Calculated properties

| formula | system | theory | remark | Ta 4f7/2 chemical shift referenced to the substrate's own Ta 4f7/2 line [eV] |
|---|---|---|---|---|
| amorphous Ta2O5 with 4.7 OH per nm² | surface Ta atom (bonded to 5 O, and to Cl of the adsorbate; 1.9 Å below the adsorbate-free surface's top heavy atom) beside intact adsorbed HfCl4, coverage 0.79 per nm² | HSE06 ΔSCF on r2SCAN+rVV10 geometries | its lab check passed, but had no case like this; one small patch, and a learned potential made the glass; the surface is metastable, as it has a lower form; less sure for a transition metal in a compound | -0.06 |